According to r²SCAN, wolframite-type scandium niobate has an a-axis lattice thermal conductivity at 300 K (r2SCAN, phonon BTE) of 8.80 W/m·K, a r2SCAN lattice thermal conductivity κ_L in the b direction at 300 K from the phonon Boltzmann equation of 5.70 W/m·K, a κ_L,c(300 K) from DFT (r2SCAN) + phonon BTE of 10.48 W/m·K, a phonon mean free path at 50% cumulative lattice thermal conductivity at 300 K (BTE, r2SCAN) of 22.6 nm, a κ_L (avg., isotopically pure, 300 K, r2SCAN-BTE) of 8.33 W/m·K and a four-phonon scattering fraction for heat-carrying modes at 300 K from the Boltzmann transport equation with r2SCAN of 4.0 %.